First-principles data

Compound & Symmetry & Case & Method & Remark & Energy difference ΔE vs. the rutile-type polymorph [meV per atom] \\
\hline
α-quartz silica & P3₁21 & - & revPBE & doubtful: it includes the strain energy of another functional's geometry & -225.2 \\
rutile tin dioxide & P4₂/mnm & started as Pnnm & PET-OMAD-S (machine-learned potential) & - & 0.000 \\